[r²SCAN] GaCuSTe(010) [No. 9], 4.0 Å film: conduction band minimum below the vacuum level = 3.53 eV
[r2SCAN+D3(BJ)] gallium monoarsenide(100) [No. 136], 17.3 Å film: conduction band minimum below the vacuum level = 3.94 eV [expt.: GaAs (F-43m): electron affinity 4 eV (single crystal, (100) face, photoemission yield spectroscopy)]
[PBEsol+D3(BJ)] cubic dilithium sulfide(110), 10.1 Å film: conduction band minimum below the vacuum level = 2.07 eV
[MVS] Ge₂Si₅(100) [No. 12], 15.7 Å film, hydrogen-capped: conduction band minimum below the vacuum level = 3.65 eV
[PBEsol] KGeF₂Cl(010) [No. 11], 8.8 Å film: conduction band minimum below the vacuum level = 2.61 eV
[r²SCAN] Si₂CGe(010) [No. 8], 10.0 Å film: conduction band minimum below the vacuum level = 4.24 eV
[LDA] AlInSrTe₄, (100) film, about 12 Å thick (on the ordered crystal's own axes): conduction band minimum below the vacuum level = 4.61 eV
[r²SCAN] RaPo₃(100) [No. 127], 16.5 Å film: conduction band minimum below the vacuum level = 4.01 eV